Formula; Space group; Theory; Volume [Å³/atom]
CaSn2O4; Imma; r²SCAN; 15.4